Calculated properties

Task: estimate the DFT (LDA) result for a thin film exposing the (100) face of MnP (about 8 Å thick, with As for the outermost P).
Answer: electronic density of states near the Fermi level (within about 0.2 eV) 0.730 states/eV per atom, spin polarisation of the electronic states near the Fermi level -4.18 % and largest atomic spin magnetic moment 2.844 Bohr magnetons